{"compound": "one-electron reduction of [Cu(C8H4O4)(H2O)5] in water, yielding [Cu(C8H4O4)(H2O)2]⁻ plus 3 free H2O", "system": "ligand, in any protonation state: phthalate", "method": "PBE0-D3(BJ)/SMD//B3LYP-D4 with no outer waters and a literature proton hydration energy", "remark": "the same calculation in ωB97M-V/SMD missed its lab check; the method's mean absolute error on like measurements is 0.38 V", "standard reduction potential vs SHE [V]": 0.16}
{"compound": "aqueous [MoOF(OH)3(H2O)]⁻ + e⁻ = [MoF(OH)5]²⁻", "method": "PBE0-D3(BJ)/SMD//B3LYP-D4 with no outer waters and a literature proton hydration energy", "remark": "the same calculation in ωB97M-V/SMD missed its lab check; the method's mean absolute error on like measurements is 0.38 V", "standard reduction potential vs SHE [V]": -1.43}
{"compound": "[VOF3(H2O)]⁻ + H2O + H⁺ + e⁻ ⇌ [VF3(OH)(H2O)2]⁻ couple in water", "method": "r²SCAN-D4/SMD//B3LYP-D4 with no outer waters", "remark": "the same calculation in ωB97M-V/SMD missed its lab check; the method's mean absolute error on like measurements is 0.26 V", "standard reduction potential vs SHE [V]": -0.37}
{"compound": "the aqueous half-reaction [TeOF2(OH)3]⁻ + 2 H⁺ + 2 e⁻ ⇌ [TeF2(OH)3]⁻ + H2O", "method": "r²SCAN-D4/SMD//B3LYP-D4 with no outer waters", "remark": "the same calculation in ωB97M-V/SMD missed its lab check; the method's mean absolute error on like measurements is 0.26 V", "standard reduction potential vs SHE [V]": 0.93}